DFT results

Task: estimate the PBEsol on r2SCAN+rVV10 geometries result for a shorted capacitor of monoclinic (P21/c) Hf0.5Zr0.5O2 (001) between Ni(001) electrodes (8 cation planes thick, ordered alloy, clamped to the polar phase's lattice, twofold axis a along the polar phase's long axis, fcc Ni strained to fit the film, abrupt single-domain model) (remark: not checked against measurements).
Answer: excess energy over the otherwise identical capacitor with a polar film -65 meV per formula unit and areal interface-plus-field energy relative to the polar capacitor -0.16 J/m^2

Task: estimate the RPBE on r2SCAN+rVV10 geometries result for a short-circuited Ir(110)/HfO₂(001)/Ir(110) capacitor with a monoclinic (P21/c) film (8-cation-plane film at the polar phase's lattice, twofold axis a ∥ the polar phase's long axis, fcc Ir strained to fit the film, abrupt single-domain) (remark: not checked against measurements).
Answer: excess energy over the otherwise identical capacitor with a polar film -88 meV per formula unit and areal interface-plus-field energy relative to the polar capacitor -0.11 J/m^2

Task: estimate the PBEsol with a finer k-mesh on r2SCAN+rVV10 geometries result for a shorted capacitor of tetragonal (P42/nmc) Hf0.5Zr0.5O2 (100) between N-ended TiN(111) electrodes (8 cation planes thick, ordered alloy, clamped to the polar phase's lattice, pseudocubic indices, fourfold axis in the plane along the polar phase's long axis, rock-salt TiN strained to fit the film, abrupt single-domain model) (remark: not checked against measurements; the film didn't stay uniform, so its phase and any polarization are only the starting ones; an electrode reconstructed; an electrode reconstructed in the reference capacitor).
Answer: excess energy over the otherwise identical capacitor with a polar film 48 meV per formula unit

Q: What does r2SCAN+rVV10 give for a short-circuited Ir(110)/Hf₀.₅Zr₀.₅O₂(001)/Ir(110) capacitor with a monoclinic (P21/c) film (8 cation planes thick, ordered alloy, clamped to the polar phase's lattice, twofold axis a along the polar phase's long axis, fcc Ir strained to fit the film, abrupt single-domain model) (remark: not checked against measurements)?
A: The excess energy over the otherwise identical capacitor with a polar film is -18 meV per formula unit and the areal interface-plus-field energy relative to the polar capacitor is 0.15 J/m^2.